Computed values

DFT (r2SCAN) gives a neutral Sc vacancy (site 2 of 2) in Sc3ZrPd12 (space group P4/mmm) (32-atom cell) a density of states within about 0.4 eV of the Fermi level of 0.663 states/eV per atom. r2SCAN+D3(BJ) predicts that nitrogen replacing sulfur (site 1 of 2) in YCuS₂ (space group P2₁2₁2₁) (1 in 16) (remark: doubtful: the moment doesn't fit the electron count, so bands are partly filled on this k-mesh) has a net spin moment of the cell of 0.744 μB and a largest spin moment on one atom of 0.129 μB. DFT (PBEsol) predicts that W substituting for Nb in SrNbIr (space group P4/nmm) (1 in 8) has a substitution energy of 0.9 eV. hybrid DFT (HSE06) predicts that Y₃MnAl₃Si₂ (space group P6̄2m) (remark: not the ground state) has a density of states within about 0.2 eV of the Fermi level of 0.318 states/eV per atom, a spin polarisation near the Fermi level of 8.64 % and a largest spin moment on one atom of 3.620 μB. DFT (PBEsol) gives cadmium replacing tin (9-fold site) in Ba₃In₂Sn₃ (space group Cmcm) (8.33% Cd) a density of states within about 0.4 eV of the Fermi level of 0.453 states/eV per atom. r2SCAN+SOC gives Ir₂CuAl₄ (space group R3̄m) a density of states within about 0.4 eV of the Fermi level of 0.255 states/eV per atom. r2SCAN+SOC predicts that the (100) surface of Ti2Pd2In (space group P4/mbm) (7.4 Å film) has a surface energy of 1.8 J/m². hybrid DFT (HSE06) gives the (110) facet of ScCuSnS₃ (space group Cmc2₁) (7.2 Å film) an ionization potential of 5.5 eV.